DFT results

At the r2SCAN level, V<sub>C</sub>[0] (site 1 of 3) in monoclinic HfZr<sub>4</sub>C<sub>5</sub> (hafnium zirconium carbide) (space group #12) (30 atoms per supercell) shows an average nearest-neighbor outward relaxation at the defect site of 0.111 Å and a maximum atomic displacement in the host lattice of 0.112 Å.
According to r2SCAN, V<sub>Si</sub>[0] in tetragonal Ni<sub>5</sub>Ga<sub>2</sub>Si (nickel gallium silicide) (space group #139) (32 atoms per supercell) has an average nearest-neighbor outward relaxation at the defect site of 0.013 Å and a maximum atomic displacement in the host lattice of 0.098 Å.
At the r2SCAN level, V<sub>N</sub>[0] (next to 3 Hf and 3 Ti) in triclinic Hf<sub>2</sub>Ti<sub>2</sub>N<sub>3</sub> (hafnium titanium nitride) (space group #2) (35 atoms per supercell) shows an average nearest-neighbor outward relaxation at the defect site of 0.041 Å and a maximum atomic displacement in the host lattice of 0.107 Å.
At the HSE06 level, V<sub>Sc</sub>[0] (site 2 of 2) in rhombohedral YScO<sub>3</sub> (yttrium scandium oxide) (space group #146) (30 atoms per supercell) shows an average nearest-neighbor outward relaxation at the defect site of 0.327 Å and a maximum atomic displacement in the host lattice of 0.404 Å.
According to r2SCAN, V<sub>Ge</sub>[0] (site 6 of 6) in trigonal Ge<sub>6</sub>SSe<sub>3</sub>Te<sub>2</sub> (space group #156) (36 atoms per supercell) has an average nearest-neighbor outward relaxation at the defect site of -0.001 Å and a maximum atomic displacement in the host lattice of 0.378 Å.
At the r2SCAN level, Cu<sub>La</sub>[0] in tetragonal La<sub>2</sub>PdCu<sub>3</sub>Ge<sub>4</sub> (lanthanum palladium copper germanide) (space group #115) (30 atoms per supercell) shows an average nearest-neighbor outward relaxation at the defect site of -0.017 Å and a maximum atomic displacement in the host lattice of 0.073 Å.
According to r2SCAN, a neutral Cr-on-W antisite (site 2 of 3) in W3CrCN3 (space group P3m1) (32-atom cell) has an average nearest-neighbor outward relaxation at the defect site of -0.024 Å and a maximum atomic displacement in the host lattice of 0.079 Å.
At the PBEsol level, a neutral Sn vacancy in UPdSn (space group P63/mmc) (36-atom cell) shows an average nearest-neighbor outward relaxation at the defect site of -0.084 Å and a maximum atomic displacement in the host lattice of 0.164 Å.
At the r2SCAN level, V<sub>Mo</sub>[0] in tetragonal Zr-Mo-Rh compound Zr<sub>2</sub>MoRh (space group #123) (32 atoms per supercell) shows an average nearest-neighbor outward relaxation at the defect site of -0.044 Å and a maximum atomic displacement in the host lattice of 0.044 Å.
At the r2SCAN level, V<sub>Sn</sub>[0] (site 2 of 2) in triclinic CdSnSe<sub>2</sub> (cadmium tin selenide) (space group #2) (24 atoms per supercell) shows an average nearest-neighbor outward relaxation at the defect site of 0.097 Å and a maximum atomic displacement in the host lattice of 0.146 Å.
At the r2SCAN level, V<sub>Sc</sub>[0] in rhombohedral Sc<sub>2</sub>GeTe (space group #166) (28 atoms per supercell) shows an average nearest-neighbor outward relaxation at the defect site of -0.038 Å and a maximum atomic displacement in the host lattice of 0.079 Å.
According to r2SCAN, V<sub>Ti</sub>[0] (site 1 of 2) in tetragonal Ti-Cr-Pt compound Ti<sub>3</sub>CrPt<sub>12</sub> (space group #123) (32 atoms per supercell) has an average nearest-neighbor outward relaxation at the defect site of -0.012 Å and a maximum atomic displacement in the host lattice of 0.177 Å.
According to r2SCAN, V<sub>Mg</sub>[0] (site 2 of 5) in tetragonal Mg-Pd-In compound Mg<sub>12</sub>PdIn<sub>3</sub> (space group #123) (32 atoms per supercell) has an average nearest-neighbor outward relaxation at the defect site of -0.039 Å and a maximum atomic displacement in the host lattice of 0.063 Å.
According to r2SCAN, Na<sub>Tl</sub>[0] in rhombohedral Na<sub>2</sub>LiTlCl<sub>6</sub> (sodium lithium thallium chloride) (space group #146) (40 atoms per supercell) has an average nearest-neighbor outward relaxation at the defect site of 0.012 Å and a maximum atomic displacement in the host lattice of 0.616 Å.
According to r2SCAN, Ga<sub>Al</sub>[0] (site 4 of 4) in triclinic Ga<sub>4</sub>Al<sub>4</sub>AsSb<sub>7</sub> (space group #1) (32 atoms per supercell) has an average nearest-neighbor outward relaxation at the defect site of -0.006 Å and a maximum atomic displacement in the host lattice of 0.010 Å.
According to HSE06, a neutral Mg vacancy in MgCdO2 (space group I-42d) (32-atom cell) has an average nearest-neighbor outward relaxation at the defect site of 0.397 Å and a maximum atomic displacement in the host lattice of 0.404 Å.
At the r2SCAN level, a neutral In vacancy in MgZr4InC2 (space group P-6m2) (32-atom cell) shows an average nearest-neighbor outward relaxation at the defect site of 0.001 Å and a maximum atomic displacement in the host lattice of 0.033 Å.
According to r2SCAN, a neutral Al vacancy (10-fold site) in YAg6Al4 (space group P-6m2) (33-atom cell) has an average nearest-neighbor outward relaxation at the defect site of -0.107 Å and a maximum atomic displacement in the host lattice of 0.701 Å.
At the r2SCAN level, a neutral Ca vacancy (next to 1 Ca, 3 La and 12 Zn) in Ca3LaZn8 (space group P3) (36-atom cell) shows an average nearest-neighbor outward relaxation at the defect site of 0.003 Å and a maximum atomic displacement in the host lattice of 0.623 Å.
At the r2SCAN level, V<sub>C</sub>[0] (site 2 of 6) in monoclinic Si<sub>2</sub>C<sub>3</sub> (space group #8) (50 atoms per supercell) (remark: doubtful: the result may have an error that comes from the set-up or the analysis) shows an average nearest-neighbor outward relaxation at the defect site of 0.075 Å.
According to r2SCAN, V<sub>Fe</sub>[0] in tetragonal Fe-Mn-Al compound FeMnAl<sub>2</sub> (space group #123) (32 atoms per supercell) (remark: doubtful) has an average nearest-neighbor outward relaxation at the defect site of -0.023 Å and a maximum atomic displacement in the host lattice of 0.112 Å.
At the r2SCAN level, V<sub>O</sub>[0] (site 3 of 3) in rhombohedral Ga<sub>2</sub>O<sub>3</sub> (gallium oxide) (space group #160) (35 atoms per supercell) shows an average nearest-neighbor outward relaxation at the defect site of 0.075 Å and a maximum atomic displacement in the host lattice of 0.318 Å.
At the PBEsol level, V<sub>P</sub>[0] (9-fold site) in hexagonal TiCr<sub>6</sub>P<sub>4</sub> (titanium chromium phosphide) (space group #187) (33 atoms per supercell) shows an average nearest-neighbor outward relaxation at the defect site of -0.165 Å and a maximum atomic displacement in the host lattice of 0.588 Å.
At the r2SCAN level, V<sub>O</sub>[0] in hexagonal Sc<sub>3</sub>O (scandium oxide) (space group #193) (24 atoms per supercell) shows an average nearest-neighbor outward relaxation at the defect site of 0.059 Å and a maximum atomic displacement in the host lattice of 0.060 Å.
According to r2SCAN, neutral V_N (site 2 of 2) in Zr4AuN3 (space group P63/mmc, no. 194) (48-atom cell) has an average nearest-neighbor outward relaxation at the defect site of 0.073 Å and a maximum atomic displacement in the host lattice of 0.088 Å.
According to r2SCAN, Ga<sub>Y</sub>[0] in cubic Y-Pd-Ga compound Y<sub>4</sub>PdGa<sub>12</sub> (space group #229) (34 atoms per supercell) has an average nearest-neighbor outward relaxation at the defect site of -0.081 Å and a maximum atomic displacement in the host lattice of 0.118 Å.
According to r2SCAN, V<sub>Sn</sub>[0] in cubic Ti-Zn-Sn compound Ti<sub>6</sub>ZnSn (space group #200) (32 atoms per supercell) has an average nearest-neighbor outward relaxation at the defect site of -0.037 Å and a maximum atomic displacement in the host lattice of 0.038 Å.
According to r2SCAN, V<sub>Au</sub>[0] in cubic Li<sub>2</sub>AuGe (lithium gold germanide) (space group #216) (32 atoms per supercell) has an average nearest-neighbor outward relaxation at the defect site of -0.117 Å and a maximum atomic displacement in the host lattice of 0.248 Å.
At the r2SCAN level, V<sub>Mg</sub>[0] (site 1 of 3) in monoclinic Mg-Rh-Bi compound Mg<sub>5</sub>Rh<sub>6</sub>Bi (space group #12) (36 atoms per supercell) shows an average nearest-neighbor outward relaxation at the defect site of -0.030 Å and a maximum atomic displacement in the host lattice of 0.064 Å.
According to r2SCAN, Sn<sub>Si</sub>[0] in orthorhombic SiSn (space group #69) (48 atoms per supercell) has an average nearest-neighbor outward relaxation at the defect site of 0.176 Å and a maximum atomic displacement in the host lattice of 0.201 Å.
According to r2SCAN, Ge<sub>Zn</sub>[0] (8-fold site) in tetragonal Ru<sub>4</sub>Zn<sub>2</sub>SnGe (ruthenium zinc tin germanide) (space group #123) (32 atoms per supercell) has an average nearest-neighbor outward relaxation at the defect site of -0.046 Å and a maximum atomic displacement in the host lattice of 0.052 Å.
At the r2SCAN level, V<sub>Te</sub>[0] in orthorhombic Pb<sub>2</sub>SeTe (space group #25) (32 atoms per supercell) shows an average nearest-neighbor outward relaxation at the defect site of -0.147 Å and a maximum atomic displacement in the host lattice of 0.453 Å.